{"formula": "ZnIn2SnN4", "sg": "I-42m", "xc": "HSE06", "calculated smallest direct gap [eV]": 0.80}
{"formula": "hexagonal Fe3Nb4", "sg": "P6/mmm", "xc": "r2SCAN", "heat of formation [eV/atom]": 0.0}
{"formula": "tolbachite (copper(II) chloride)", "xc": "a test of r2SCAN's magnetic order (no splitting calculated)", "average altermagnetic spin splitting (HSE06) [eV]": 0.000}
{"formula": "tetragonal CuHoSb2", "sg": "P4/nmm", "xc": "r2SCAN", "remark": "4f moments left out", "magnetization M [μ_B/atom]": 0.0}
{"formula": "rhombohedral KTeO3", "sg": "R3", "xc": "r2SCAN+rVV10", "magnetization M [μ_B/atom]": 0.0}
{"formula": "orthorhombic palladium(II) fluoride", "sg": "Pbcn", "xc": "r2SCAN", "magnetization M [μ_B/atom]": 0.0}
{"formula": "HfFe2Be", "sg": "I4/mmm", "xc": "r2SCAN", "heat of formation [eV/atom]": 0.2}
{"formula": "K4Mn2OsAs4", "sg": "I-42m", "xc": "r2SCAN+rVV10", "heat of formation [eV/atom]": -0.4}